formula & space group & system & functional & calculated Eg [eV] & experiment \\
\hline
(110)-oriented Heusler alloy Ru2TiGe surface & - & 4.3 Å thick & HSE06 & 0.0 & - \\
Pd4Cu3In2 & C2/m & - & OFR2 & 0.0 & - \\
(010)-oriented Zn2Hg2S3Se surface & Cm & 8.0 Å thick & r2SCAN & 1.8 & - \\
(101)-oriented Al3Ir2Mn surface & P4/mmm & 11.2 Å thick & HSE06 & 0.0 & - \\
GaScMg & P6_3/mmc & - & HSE06 & 0.0 & - \\
(100)-oriented Zn2Rh2Ba surface & I4/mmm & 4.5 Å thick & HISS & 0.0 & - \\
Cd6MgZnS8 & Pm & - & PBE0 & 3.1 & - \\
Zr2AgIn & P4/mmm & - & r2SCAN & 0.0 & - \\
Ni8Pt2FeMn5 & P-1 & - & HSE06 & 0.0 & - \\
ThS2 (thorium(IV) sulfide) & Fm-3m & - & HSE06 & 3.3 & - \\
GaAl5 & P-6m2 & (11-20) surface, 8.5 Å film & r2SCAN & 0.0 & - \\
Sc2Se3 (scandium(III) selenide) & P-3m1 & two-dimensional structure, 2-layer slab & rev-vdW-DF2 & 1.2 & bulk Sc2Se3 (Fddd): band gap 2.13 eV \\
Al4NiPtCu2 & P4/mmm & - & HSE06 & 0.0 & - \\
PbSnSTe & P21/m & - & HSE06 & 0.8 & - \\
(101)-oriented Rh3Si surface & I4/mcm & 10.8 Å thick & HSEsol & 0.0 & - \\
(010)-oriented Ga2CrSb2 surface & Ibam & 5.8 Å thick & HSE06 & 0.0 & - \\
W4Se3Te5 & Cm & - & HSE06 & 1.2 & - \\
IrKSe2 & R-3m & - & HSE06 & 2.0 & - \\
W6Nb5Ta3 & Amm2 & - & r2SCAN & 0.0 & - \\
(010)-oriented NiCoB surface & Fdd2 & 6.9 Å thick & HSEsol & 0.0 & - \\
(10-10)-oriented Bi4Pt3Te2 surface & P31m & 12.2 Å thick & HSE06 & 0.0 & - \\
Sc4N2Se3 & C2/m & - & r2SCAN & 1.7 & - \\
NdNi2P2 & I4/mmm & (100) surface, 3.9 Å film & PBEsol & 0.0 & - \\
Ca2RbCl5 & Immm & - & HSE06 & 6.1 & - \\